compound	case	functional	remark	ΔE_rxn for the ligand-uptake step [eV]
ZrF₄ in amorphous form	reaction Zr(acac)2* + F* + Hacac(g) → Zr(acac)3* + HF(g) at a top Zr atom (originally bonded to 6 F), 1.39 nm² cell	RPBE//r²SCAN+rVV10	not checked against measurements; a state may be metastable; crowded by its periodic images; one site of one small amorphous model	1.92
β-phase ZrF₄(100) with a single added ZrF₄ unit	reaction ZrBr2* + F* + HBr(g) → ZrBr3* + HF(g) at the added Zr atom (originally bonded to 6 F), 1.54 nm² cell	r²SCAN+rVV10	not checked against measurements; a state may be metastable	0.30
YF₃(010) surface	reaction YI* + F* + HI(g) → YI2* + HF(g) at a top Y atom (originally bonded to 8 F), 1.66 nm² cell	rev-vdW-DF2//r²SCAN+rVV10	not checked against measurements	0.28
(011̄2) surface of α-AlF₃ at its hexacoordinate site	reaction Al* + CH3CN(g) → Al(CH3CN)* at a top Al atom (originally bonded to 6 F), 1.92 nm² cell	HSE06-D3(BJ)//r²SCAN+rVV10	not checked against measurements; a state may be metastable	-1.53